Calculated properties

According to SCAN, cubic platinum germanide Pt3Ge (Fm-3m, no. 225) (pressure: 15 GPa) has a density of states within about 0.2 eV of the Fermi energy of 0.515 states/eV per atom and an average Fermi velocity of 7.068 10⁵ m/s.
According to PET-OMAD-S (machine-learned potential), MgCd4Se2Te3 (I-4m2) (+1.5% uniaxial strain along [110]) has a mean atomic volume of 31.3 Å³ per atom.
At the r²SCAN level, cubic ZnAl intermetallic (Fd-3m, no. 227) shows a formation enthalpy of 0.18 eV atom⁻¹.
According to MACE-MPA-0 (machine-learned potential), cubic silver niobium sulfide Ag3NbS4 (P-43m, no. 215) has a formation enthalpy of -0.48 eV atom⁻¹.
According to PET-OMat-S (machine-learned potential), rhombohedral CoAg2Cu intermetallic (R3m, no. 160) (-2% [0001] uniaxial strain) has a strain-induced change in total energy of 2.642 meV per atom and an applied uniaxial stress (σ > 0 for tension) of -2.881 GPa.
According to LAK, In2HfZrSi2 (P-3m1) (remark: doubtful: it includes the strain energy of another functional's geometry) has a formation enthalpy of 0.11 eV atom⁻¹.
According to r²SCAN, orthorhombic Zr4GeO10 (Immm, no. 71) has a mean atomic volume of 10.6 Å³ per atom.
According to GGA-PBE, orthorhombic CaCuOS (Pmmm, no. 47) (pressure: 1.5 GPa) has a maximum first-shell Cu–neighbour separation r_max of 2.218 angstrom and a dilatation ΔV/V of -2.111 %.
According to PW91, rhombohedral calcium manganese oxide CaMn4O8 (R-3m, no. 166) ((0001) biaxial strain, ε∥ = +1%, ε⊥ = 0) has a density of states within about 0.4 eV of the Fermi energy of 0.413 states/eV per atom, a spin polarisation of the electronic states near the Fermi level of -99.42 % and a max. atomic spin moment ms of 2.379 μB.
At the GGA-PBE level, β-Si3N4 (+2.4% uniaxial deformation along [0001], cell otherwise fixed) (remark: doubtful) shows a strain-induced change in total energy of 9.459 meV per atom.
At the MACE-MPA-0 (machine-learned potential) level, Bi2RuFeO6 (R3) shows a GH of 40.03 GPa, a Young's modulus E in the Hill approximation of 106.4 GPa, an elastic constant C11 of 175.3 GPa, an elastic constant C12 of 104.1 GPa, an elastic constant C13 of 70.38 GPa and an elastic constant C33 of 123.1 GPa.
According to GGA-PBEsol, orthorhombic ordered In0.5Ga0.5P0.75As0.25 (Pmm2, no. 25) (+2% [100] uniaxial strain) has a maximum first-shell Ga–neighbour separation r_max of 2.468 angstrom and a mean ε_trans of -0.509 %.